First-principles data

When a surface Ir atom (bonded to 9 Ir, and to C of the adsorbate; 1.1 Å below the adsorbate-free surface's top heavy atom) beside reacted GaEt3 (split into C2H5Ga (on Ir and O), C2H5 (on O) and C2H5 (on Ir)) on Ir(111)-(2×2)-O (θ = 1/4, fcc sites) (areal coverage of 0.98 per square nanometer) is calculated with r2SCAN+rVV10 (remark: other products may be lower), the minimum bond distance r_min(Ir–Ir) is 2.71 Å, the maximum Ir–Ir bond length is 2.79 Å and the surface–adsorbate Ir–C bond length is 2.13 Å.